Calculated properties

| formula | symmetry | system | functional | ΔH_f [eV atom⁻¹] |
|---|---|---|---|---|
| orthorhombic TaCrSi | No. 62 | without spin polarization | r2SCAN | -0.39 |